Relaxed structures from a DFT study of Mo on In's site in InP (F-43m)

They can include metastable forms and reference structures, such as a clean host or a free molecule. Learned potentials proposed many of the starting structures, and made any amorphous part.

A periodic cell (In127MoP128, net moment 1 μB), relaxed in HSE06:
256
Lattice="-11.8044 11.8044 11.8044 11.8044 -11.8044 11.8044 11.8044 11.8044 -11.8044" pbc="T T T"
In 11.805 8.88 -8.879
In 8.879 11.807 -8.879
P 7.376 7.377 -7.376
P 13.273 7.397 -7.391
P 10.328 10.329 -7.378
P 7.396 13.274 -7.391
In 5.9 5.901 -5.901
In 11.802 5.913 -5.91
In 8.853 8.854 -5.904
In 5.912 11.803 -5.91
P 7.371 4.423 -4.423
P 13.278 4.433 -4.432
P 4.423 7.372 -4.423
P 10.326 7.378 -4.426
P 7.377 10.327 -4.425
P 4.433 13.279 -4.432
In 11.804 2.955 -2.955
In 17.708 2.951 -2.951
In 8.85 5.9 -2.951
In 14.756 5.903 -2.951
In 5.899 8.85 -2.951
In 2.954 11.805 -2.955
In 5.902 14.756 -2.951
In 2.95 17.708 -2.951
In 11.803 8.853 -2.95
In 8.853 11.804 -2.95
P 7.377 1.474 -1.476
P 13.279 1.477 -1.477
P 4.401 4.402 -1.471
P 10.328 4.427 -1.476
P 16.232 4.425 -1.475
P 1.474 7.378 -1.476
P 7.367 7.368 -1.473
P 13.28 7.377 -1.475
P 4.426 10.329 -1.476
P 10.326 10.326 -1.473
P 1.476 13.279 -1.477
P 7.376 13.281 -1.475
P 4.425 16.232 -1.475
Mo -0.001 0 0
In 5.901 0 0
In 11.804 0 0
In 17.706 0 0
In 2.923 2.923 0.011
In 8.853 2.95 0
In 14.755 2.95 0.001
In -0.001 5.902 0
In 5.887 5.887 0
In 11.804 5.902 0
In 8.847 8.847 0
In 2.95 8.853 0
In -0.001 11.804 0
In 5.901 11.804 0
In 2.95 14.756 0.001
In -0.001 17.707 0
P 1.377 -1.378 1.38
P -1.378 1.378 1.38
P 7.377 -1.474 1.476
P 13.279 -1.477 1.477
P 19.182 -1.473 1.476
P 4.426 1.473 1.476
P 10.329 1.477 1.477
P 16.23 1.474 1.476
P 1.472 4.427 1.476
P 7.376 4.425 1.476
P 13.279 4.426 1.476
P -1.475 7.378 1.476
P 4.425 7.377 1.476
P 10.328 7.377 1.475
P 1.476 10.33 1.477
P 7.376 10.328 1.475
P -1.478 13.279 1.477
P 4.426 13.28 1.476
P 1.474 16.231 1.476
P -1.474 19.182 1.476
In 5.894 -2.945 2.95
In 2.924 -0.002 2.926
In -0.002 2.924 2.926
In 17.713 2.945 2.95
In -2.945 5.895 2.95
In 2.944 17.714 2.95
In 11.805 -2.955 2.955
In 17.708 -2.951 2.951
In 8.853 0.001 2.952
In 14.755 -0.001 2.952
In 5.9 2.951 2.951
In 11.803 2.955 2.955
In 2.95 5.9 2.951
In 8.852 5.903 2.952
In 14.758 5.9 2.951
In 0 8.853 2.952
In 5.902 8.852 2.952
In 11.804 8.853 2.95
In -2.955 11.805 2.955
In 2.954 11.804 2.955
In 8.853 11.805 2.95
In -0.001 14.755 2.952
In 5.899 14.758 2.951
In -2.952 17.708 2.951
P 7.371 -4.423 4.423
P 13.278 -4.433 4.433
P 4.407 -1.47 4.413
P 10.328 -1.476 4.427
P 16.231 -1.477 4.427
P 1.475 1.475 4.426
P 7.376 1.477 4.427
P 13.279 1.476 4.427
P -1.47 4.408 4.413
P 4.427 4.428 4.428
P 10.329 4.433 4.433
P 16.236 4.423 4.423
P -4.424 7.372 4.423
P 1.476 7.377 4.427
P 7.379 7.38 4.429
P 13.282 7.378 4.426
P -1.477 10.329 4.427
P 4.433 10.33 4.433
P 10.329 10.33 4.425
P -4.434 13.279 4.433
P 1.476 13.28 4.427
P 7.377 13.282 4.426
P -1.477 16.232 4.427
P 4.422 16.237 4.423
In 5.9 -5.901 5.901
In 11.802 -5.913 5.911
In 8.85 -2.951 5.901
In 14.755 -2.954 5.904
In 2.947 -2.948 5.901
In -0.001 0 5.901
In 5.891 0.001 5.894
In 11.804 0 5.902
In -2.949 2.948 5.901
In 2.95 2.95 5.9
In 8.852 2.954 5.904
In 14.757 2.951 5.901
In -5.901 5.901 5.901
In 0.001 5.892 5.894
In 5.903 5.904 5.904
In 11.805 5.913 5.91
In -2.952 8.851 5.901
In 2.953 8.853 5.904
In 8.856 8.856 5.904
In -0.001 11.804 5.902
In 5.912 11.806 5.91
In -2.954 14.756 5.904
In 2.951 14.758 5.901
P 7.376 -7.377 7.377
P 4.424 -4.425 7.376
P 10.327 -4.428 7.377
P 1.474 -1.474 7.38
P 7.37 -1.475 7.372
P 13.28 -1.475 7.377
P -1.475 1.474 7.38
P 4.426 1.478 7.379
P 10.328 1.475 7.377
P -4.425 4.425 7.376
P 1.477 4.426 7.379
P 7.381 4.432 7.381
P 13.28 4.428 7.377
P -7.377 7.377 7.377
P -1.475 7.371 7.372
P 4.432 7.381 7.381
P 10.334 7.396 7.392
P -4.428 10.328 7.377
P 1.475 10.328 7.377
P 7.396 10.335 7.391
P -1.476 13.281 7.377
P 4.427 13.281 7.377
In 8.849 -0.001 8.85
In -0.001 8.85 8.85
In 11.805 -8.88 8.879
In 8.853 -5.904 8.854
In 14.749 -5.91 8.855
In 5.901 -2.952 8.853
In 11.803 -2.951 8.853
In 2.951 0.001 8.855
In 0 2.951 8.855
In 5.904 2.954 8.854
In 11.804 2.951 8.853
In -2.952 5.901 8.853
In 2.953 5.904 8.854
In 8.859 5.909 8.855
In -5.905 8.853 8.854
In 5.909 8.859 8.855
In 11.802 8.88 8.879
In -8.88 11.806 8.879
In -2.951 11.804 8.853
In 2.95 11.805 8.853
In 8.879 11.802 8.879
In -5.91 14.749 8.855
P 10.331 -7.378 10.328
P 7.378 -4.428 10.329
P 4.427 -1.476 10.33
P 10.327 -1.475 10.327
P 1.478 1.478 10.331
P 7.377 1.476 10.328
P -1.477 4.427 10.33
P 4.436 4.437 10.331
P 10.329 4.427 10.329
P -4.428 7.379 10.329
P 1.475 7.378 10.328
P 7.402 7.402 10.333
P 13.277 7.378 10.328
P -7.378 10.331 10.328
P -1.475 10.327 10.327
P 4.426 10.33 10.328
P 7.377 13.277 10.328
P 13.182 -10.427 10.424
P 10.426 10.426 10.424
In 8.88 -8.881 11.793
In 5.917 -5.917 11.805
In 2.956 -2.957 11.805
In 8.853 -2.951 11.805
In -0.001 0 11.805
In 5.902 0 11.805
In -2.957 2.957 11.805
In 2.956 2.957 11.804
In 8.853 2.951 11.804
In -5.918 5.917 11.805
In -0.001 5.903 11.805
In 5.916 5.917 11.804
In -8.881 8.881 11.793
In -2.952 8.854 11.805
In 2.951 8.854 11.804
In 8.88 8.881 11.816
P 7.402 -7.403 13.276
P 4.436 -4.437 13.278
P 1.478 -1.478 13.278
P 7.377 -1.476 13.281
P -1.479 1.478 13.278
P 4.427 1.476 13.28
P -4.437 4.437 13.278
P 1.476 4.427 13.28
P 7.378 4.428 13.28
P -7.403 7.403 13.276
P -1.476 7.378 13.281
P 4.427 7.379 13.28
In 5.904 -2.954 14.756
In 2.951 -0.001 14.755
In -0.001 2.951 14.755
In 5.901 2.952 14.756
In -2.955 5.904 14.756
In 2.951 5.902 14.756
P 4.426 -1.478 16.23
P 1.474 1.474 16.229
P -1.478 4.426 16.23
P 4.424 4.425 16.234
In 2.95 -2.951 17.709
In -0.001 0 17.708
In 5.891 -0.001 17.715
In 2.947 2.948 17.708
In -2.951 2.951 17.709
P 1.475 -1.475 19.182
P -1.476 1.475 19.182
P 4.407 1.47 19.196
P 1.469 4.408 19.196

A periodic cell (In127MoP128, charge +1, net moment 2 μB), relaxed in DD-r2SCAN (10.3% exact exchange):
256
Lattice="-11.784 11.784 11.784 11.784 -11.784 11.784 11.784 11.784 -11.784" pbc="T T T"
In 11.759 8.848 -8.848
In 8.847 11.76 -8.848
P 7.363 7.363 -7.363
P 13.254 7.386 -7.386
P 10.312 10.313 -7.358
P 7.386 13.254 -7.386
In 5.888 5.889 -5.889
In 11.78 5.902 -5.902
In 8.832 8.832 -5.886
In 5.902 11.781 -5.902
P 7.359 4.416 -4.416
P 13.256 4.428 -4.428
P 4.415 7.36 -4.416
P 10.31 7.365 -4.418
P 7.364 10.311 -4.418
P 4.428 13.256 -4.428
In 11.784 2.952 -2.952
In 17.669 2.951 -2.951
In 2.951 11.784 -2.952
In 2.951 17.67 -2.951
In 5.891 2.941 -2.941
In 2.941 5.892 -2.941
In 8.835 5.889 -2.945
In 14.728 5.895 -2.948
In 5.889 8.836 -2.945
In 11.782 8.837 -2.941
In 8.836 11.783 -2.941
In 5.894 14.729 -2.948
P 7.37 1.473 -1.473
P 13.254 1.476 -1.476
P 19.141 1.471 -1.471
P 4.397 4.397 -1.47
P 10.312 4.42 -1.474
P 16.201 4.419 -1.473
P 1.473 7.37 -1.473
P 7.355 7.356 -1.472
P 13.258 7.364 -1.472
P 4.419 10.312 -1.474
P 10.308 10.308 -1.47
P 1.475 13.254 -1.476
P 7.363 13.258 -1.472
P 4.418 16.202 -1.473
P 1.47 19.142 -1.471
P 1.379 1.38 -1.38
Mo -0.001 0 0
In 5.906 0 0
In 11.783 0 0
In 17.661 0 0
In 2.935 2.936 0.024
In 8.842 2.947 0.001
In 14.724 2.947 -0.001
In -0.001 5.906 0
In 5.881 5.882 0.003
In 11.783 5.892 0
In 2.947 8.843 0.001
In 8.832 8.832 0
In -0.001 11.784 0
In 5.891 11.784 0
In 2.947 14.725 -0.001
In -0.001 17.662 0
P 1.379 -1.38 1.38
P -1.381 1.38 1.38
P 7.37 -1.473 1.473
P 13.254 -1.476 1.476
P 19.141 -1.471 1.471
P 4.426 1.471 1.471
P 10.313 1.476 1.476
P 16.197 1.473 1.473
P 1.47 4.426 1.471
P 7.365 4.419 1.473
P 13.255 4.42 1.474
P -1.474 7.37 1.473
P 4.418 7.366 1.473
P 10.309 7.364 1.472
P 1.475 10.314 1.476
P 7.363 10.31 1.472
P -1.476 13.254 1.476
P 4.419 13.256 1.474
P 1.473 16.198 1.473
P -1.472 19.142 1.471
In 5.891 -2.941 2.941
In 2.935 0.024 2.936
In 8.842 0.001 2.947
In 14.724 -0.001 2.947
In 0.024 2.936 2.936
In 17.676 2.941 2.941
In -2.942 5.892 2.941
In 8.839 5.895 2.948
In 14.732 5.889 2.945
In 0.001 8.843 2.947
In 5.894 8.839 2.948
In 11.785 8.837 2.941
In 8.836 11.785 2.941
In -0.002 14.725 2.947
In 5.889 14.732 2.945
In 2.941 17.676 2.941
In 11.784 -2.952 2.952
In 17.669 -2.952 2.952
In 5.898 2.951 2.952
In 11.783 2.952 2.952
In 2.951 5.898 2.952
In -2.952 11.784 2.952
In 2.951 11.784 2.952
In -2.952 17.67 2.952
P 7.359 -4.416 4.416
P 13.256 -4.428 4.428
P 4.397 -1.47 4.398
P 10.312 -1.474 4.42
P 16.201 -1.473 4.419
P 1.47 1.471 4.426
P 7.365 1.473 4.419
P 13.255 1.474 4.42
P -1.471 4.398 4.398
P 4.42 4.421 4.421
P 10.311 4.428 4.428
P 16.207 4.416 4.416
P -4.416 7.36 4.416
P 1.473 7.366 4.419
P 7.368 7.368 4.424
P 13.257 7.365 4.418
P -1.475 10.312 4.42
P 4.428 10.311 4.428
P 10.31 10.311 4.414
P -4.429 13.257 4.428
P 1.474 13.256 4.42
P 7.364 13.257 4.418
P -1.474 16.202 4.419
P 4.415 16.208 4.416
In 5.888 -5.889 5.889
In 11.78 -5.903 5.903
In 2.941 -2.941 5.892
In 8.835 -2.945 5.889
In 14.728 -2.948 5.895
In -0.001 0 5.906
In 5.881 0.003 5.882
In 11.783 0 5.892
In -2.942 2.941 5.892
In 8.839 2.948 5.895
In 14.732 2.945 5.889
In 2.951 2.952 5.898
In -5.889 5.889 5.889
In 0.003 5.882 5.882
In 5.895 5.895 5.895
In 11.787 5.902 5.903
In -2.945 8.836 5.889
In 2.948 8.839 5.895
In 8.842 8.843 5.892
In -5.903 11.781 5.902
In -0.001 11.784 5.892
In 5.902 11.787 5.902
In -2.949 14.729 5.895
In 2.944 14.732 5.889
P 7.363 -7.363 7.363
P 13.254 -7.387 7.387
P 4.415 -4.416 7.36
P 10.31 -4.418 7.365
P 1.473 -1.473 7.37
P 7.355 -1.473 7.356
P 13.258 -1.472 7.364
P -1.474 1.473 7.37
P 4.418 1.473 7.366
P 10.309 1.472 7.364
P -4.416 4.416 7.36
P 1.473 4.419 7.366
P 7.368 4.424 7.368
P 13.257 4.418 7.365
P -7.364 7.363 7.363
P -1.473 7.356 7.356
P 4.423 7.368 7.368
P 10.313 7.386 7.387
P -4.419 10.311 7.365
P 1.471 10.31 7.364
P 7.386 10.314 7.387
P -7.387 13.254 7.387
P -1.472 13.258 7.364
P 4.417 13.257 7.365
In 11.759 -8.848 8.848
In 8.832 -5.886 8.833
In 5.889 -2.945 8.836
In 11.782 -2.941 8.837
In 2.947 0.001 8.843
In 8.832 0 8.832
In 0.001 2.947 8.843
In 5.894 2.948 8.839
In 11.785 2.941 8.837
In -2.945 5.889 8.836
In 2.948 5.895 8.839
In 8.842 5.892 8.843
In -5.886 8.832 8.833
In -0.001 8.832 8.832
In 5.892 8.843 8.843
In 11.808 8.848 8.848
In -8.849 11.76 8.848
In -2.942 11.783 8.837
In 2.94 11.785 8.837
In 8.847 11.808 8.848
P 10.312 -7.358 10.313
P 7.364 -4.418 10.311
P 4.419 -1.474 10.312
P 10.308 -1.47 10.308
P 1.475 1.476 10.314
P 7.363 1.472 10.31
P -1.475 4.42 10.312
P 4.428 4.428 10.312
P 10.31 4.414 10.311
P -4.419 7.365 10.311
P 1.471 7.364 10.31
P 7.386 7.386 10.314
P -7.358 10.313 10.313
P -1.471 10.308 10.308
P 4.413 10.311 10.311
P 10.403 10.404 10.404
In 8.847 -8.848 11.76
In 5.902 -5.903 11.781
In 2.951 -2.952 11.784
In 8.836 -2.941 11.783
In -0.001 0 11.784
In 5.891 0 11.784
In 8.836 2.941 11.785
In -2.952 2.952 11.784
In 2.951 2.952 11.784
In -5.903 5.902 11.781
In -0.001 5.892 11.784
In 5.902 5.902 11.787
In -8.849 8.848 11.76
In -2.942 8.837 11.783
In 2.94 8.837 11.785
In 8.847 8.848 11.808
P 7.386 -7.386 13.254
P 4.428 -4.428 13.257
P 1.475 -1.476 13.254
P 7.363 -1.472 13.258
P -1.476 1.476 13.254
P 4.419 1.474 13.256
P -4.429 4.428 13.257
P 1.474 4.42 13.256
P 7.364 4.418 13.257
P -7.387 7.386 13.254
P -1.472 7.364 13.258
P 4.417 7.365 13.257
In 5.894 -2.948 14.729
In 2.947 -0.001 14.725
In -0.002 2.947 14.725
In 5.889 2.945 14.732
In -2.949 5.895 14.729
In 2.944 5.889 14.732
P 4.418 -1.473 16.202
P 1.473 1.473 16.198
P -1.474 4.419 16.202
P 4.415 4.416 16.208
In 2.951 -2.952 17.67
In -0.001 0 17.662
In 2.941 2.941 17.676
In -2.952 2.951 17.67
P 1.47 -1.471 19.142
P -1.472 1.471 19.142

A periodic cell (In127MoP128, net moment 1 μB), relaxed in DD-r2SCAN (10.3% exact exchange):
256
Lattice="-11.784 11.784 11.784 11.784 -11.784 11.784 11.784 11.784 -11.784" pbc="T T T"
In 11.786 8.864 -8.863
In 8.864 11.786 -8.863
P 7.363 7.364 -7.364
P 13.251 7.383 -7.378
P 10.311 10.311 -7.365
P 7.383 13.251 -7.378
In 5.89 5.891 -5.891
In 11.782 5.902 -5.899
In 8.838 8.839 -5.894
In 5.902 11.783 -5.9
P 7.359 4.416 -4.416
P 13.256 4.425 -4.425
P 4.415 7.359 -4.416
P 10.308 7.365 -4.418
P 7.365 10.309 -4.418
P 4.425 13.256 -4.425
In 11.784 2.949 -2.949
In 17.677 2.946 -2.946
In 8.835 5.89 -2.946
In 14.73 5.892 -2.946
In 5.889 8.835 -2.946
In 11.783 8.838 -2.945
In 2.949 11.785 -2.949
In 8.837 11.783 -2.945
In 5.892 14.731 -2.946
In 2.945 17.678 -2.946
P 7.364 1.472 -1.473
P 13.256 1.474 -1.474
P 4.393 4.394 -1.469
P 10.31 4.419 -1.473
P 16.204 4.418 -1.473
P 1.471 7.365 -1.473
P 7.354 7.355 -1.471
P 13.257 7.364 -1.472
P 4.418 10.311 -1.473
P 10.308 10.308 -1.47
P 1.474 13.256 -1.474
P 7.364 13.258 -1.472
P 4.417 16.204 -1.473
P 1.375 1.375 -1.376
Mo -0.001 0 0
In 5.891 0 0
In 11.783 0 0
In 17.676 0 0
In 2.918 2.919 0.011
In 8.837 2.945 0
In 14.73 2.945 0.001
In -0.001 5.891 0
In 5.876 5.877 0
In 11.783 5.891 0
In 2.945 8.838 0
In 8.831 8.832 -0.001
In -0.001 11.784 0
In 5.891 11.784 0
In 2.945 14.73 0.001
In -0.001 17.677 0
P 1.375 -1.375 1.376
P -1.376 1.375 1.376
P 7.364 -1.472 1.474
P 13.256 -1.474 1.475
P 19.149 -1.47 1.474
P 4.418 1.47 1.474
P 10.311 1.474 1.475
P 16.203 1.472 1.474
P 1.47 4.419 1.474
P 7.363 4.418 1.473
P 13.257 4.419 1.474
P -1.472 7.365 1.474
P 4.417 7.364 1.473
P 10.31 7.364 1.473
P 1.474 10.312 1.475
P 7.364 10.31 1.473
P -1.475 13.256 1.475
P 4.418 13.257 1.474
P 1.471 16.203 1.474
P -1.471 19.149 1.474
In 5.884 -2.94 2.945
In 11.784 -2.949 2.95
In 17.677 -2.946 2.946
In 2.919 -0.003 2.921
In 8.838 0.001 2.947
In 14.729 -0.001 2.947
In -0.004 2.92 2.921
In 5.89 2.946 2.946
In 11.783 2.949 2.95
In 17.683 2.94 2.945
In -2.94 5.885 2.945
In 2.945 5.89 2.946
In 8.837 5.892 2.946
In 14.732 5.89 2.946
In 0 8.838 2.947
In 5.892 8.837 2.946
In 11.784 8.838 2.945
In -2.95 11.785 2.95
In 2.949 11.783 2.95
In 8.837 11.785 2.945
In -0.001 14.73 2.947
In 5.889 14.733 2.946
In -2.946 17.678 2.946
In 2.939 17.683 2.945
P 7.359 -4.416 4.416
P 13.256 -4.425 4.425
P 4.4 -1.467 4.406
P 10.311 -1.474 4.42
P 16.203 -1.474 4.42
P 1.472 1.473 4.419
P 7.363 1.474 4.42
P 13.256 1.474 4.42
P -1.468 4.401 4.406
P 4.419 4.42 4.42
P 10.311 4.425 4.425
P 16.208 4.416 4.416
P -4.416 7.359 4.416
P 1.474 7.364 4.42
P 7.366 7.367 4.421
P 13.259 7.365 4.418
P -1.474 10.311 4.42
P 4.425 10.312 4.425
P 10.312 10.312 4.417
P -4.426 13.256 4.425
P 1.473 13.257 4.42
P 7.365 13.259 4.418
P -1.475 16.204 4.42
P 4.415 16.209 4.416
In 5.89 -5.891 5.891
In 2.943 -2.943 5.892
In 8.835 -2.946 5.891
In 14.73 -2.948 5.894
In -0.001 0 5.891
In 5.881 0.001 5.884
In 11.783 0 5.892
In -2.944 2.943 5.892
In 2.945 2.945 5.89
In 8.837 2.948 5.894
In 14.732 2.946 5.891
In -5.891 5.891 5.891
In 0.001 5.882 5.885
In 5.893 5.893 5.893
In 11.785 5.902 5.9
In -2.947 8.836 5.891
In 2.948 8.838 5.894
In 8.84 8.841 5.892
In -0.001 11.784 5.892
In 5.902 11.785 5.9
In -2.949 14.73 5.894
In 2.946 14.732 5.891
P 7.363 -7.364 7.364
P 4.417 -4.417 7.363
P 10.309 -4.42 7.365
P 1.471 -1.472 7.368
P 7.358 -1.472 7.359
P 13.257 -1.473 7.365
P -1.472 1.472 7.368
P 4.418 1.475 7.366
P 10.31 1.473 7.365
P -4.418 4.417 7.363
P 1.475 4.419 7.366
P 7.368 4.424 7.368
P 13.258 4.42 7.365
P -7.365 7.364 7.364
P -1.473 7.359 7.359
P 4.424 7.368 7.368
P 10.316 7.383 7.378
P -4.421 10.31 7.365
P 1.472 10.31 7.365
P 7.383 10.317 7.378
P -1.473 13.258 7.365
P 4.419 13.258 7.365
In 8.838 -5.894 8.838
In 14.723 -5.899 8.839
In 5.891 -2.947 8.838
In 11.783 -2.946 8.837
In 2.946 0.001 8.839
In 8.834 -0.001 8.835
In 0 2.946 8.839
In 5.894 2.949 8.838
In 11.784 2.946 8.837
In -2.947 5.892 8.838
In 2.948 5.894 8.838
In 8.844 5.899 8.839
In -5.895 8.838 8.838
In -0.001 8.835 8.835
In 5.899 8.844 8.839
In -2.946 11.783 8.837
In 2.945 11.785 8.837
In -5.9 14.724 8.839
In 11.786 -8.864 8.863
In 11.78 8.864 8.863
In -8.865 11.786 8.863
In 8.864 11.782 8.863
P 10.313 -7.365 10.31
P 7.366 -4.42 10.311
P 4.419 -1.474 10.312
P 10.309 -1.472 10.31
P 1.475 1.476 10.314
P 7.365 1.473 10.311
P -1.474 4.42 10.312
P 4.429 4.429 10.313
P 10.312 4.419 10.311
P -4.421 7.366 10.311
P 1.473 7.365 10.311
P 7.389 7.39 10.315
P 13.254 7.365 10.31
P -7.366 10.314 10.31
P -1.473 10.31 10.31
P 4.418 10.312 10.311
P 7.365 13.254 10.31
P 10.408 10.409 10.408
In 8.864 -8.865 11.773
In 5.907 -5.907 11.784
In 2.951 -2.952 11.785
In 8.838 -2.946 11.785
In -0.001 0 11.784
In 5.892 0 11.784
In 8.838 2.946 11.784
In -2.953 2.952 11.785
In 2.951 2.952 11.783
In -5.908 5.907 11.784
In -0.001 5.893 11.784
In 5.907 5.907 11.784
In -2.947 8.839 11.785
In 2.946 8.839 11.784
In -8.866 8.865 11.773
In 8.864 8.865 11.795
P 7.389 -7.39 13.253
P 4.429 -4.429 13.255
P 1.475 -1.476 13.255
P 7.365 -1.473 13.258
P -1.476 1.476 13.255
P 4.419 1.474 13.257
P -4.43 4.429 13.255
P 1.473 4.42 13.257
P 7.366 4.42 13.257
P -7.391 7.39 13.254
P -1.474 7.365 13.258
P 4.42 7.366 13.257
In 5.894 -2.949 14.73
In 2.946 -0.001 14.729
In -0.001 2.946 14.729
In 5.891 2.947 14.73
In -2.949 5.894 14.73
In 2.946 5.892 14.73
P 4.418 -1.475 16.202
P 1.471 1.472 16.201
P -1.476 4.419 16.202
P 4.417 4.417 16.205
In 2.945 -2.945 17.679
In -0.001 0 17.678
In 5.881 -0.001 17.684
In -2.946 2.945 17.679
In 2.943 2.943 17.676
In -0.002 5.882 17.684
P 1.472 -1.473 19.149
P -1.473 1.473 19.149
P 4.4 1.467 19.162
P 1.467 4.401 19.162
